compound, system, method, remark, result
atomic hydrogen occupying a subsurface interstice of silicon/titanium-terminated Ti₅Si₃(0001), "2.1 H nm⁻², minimum-energy site for 2.15 Å ≤ depth ≤ 4.3 Å", RPBE on rescaled rev-vdW-DF2 geometries, the same calculation in rev-vdW-DF2 missed its lab check on pure metals, "dissolution energy of hydrogen (reference: 0.5 H₂ gas, negative means exothermic) -0.36 eV; energy relative to adsorbed H 0.82 eV"
S at a subsurface interstitial site of Si-terminated tetragonal WSi₂(112), "1.2 S nm⁻², minimum-energy site for 2.15 Å ≤ depth ≤ 4.3 Å", RPBE on rescaled rev-vdW-DF2 geometries, "the same calculation in rev-vdW-DF2 missed its lab check on pure metals; metastable, as a structure with a displaced host atom lies over 1 eV lower", "E_abs (S reference: H₂S(g) − H₂(g), exothermic if < 0) 5.93 eV; energy relative to adsorbed S 6.85 eV"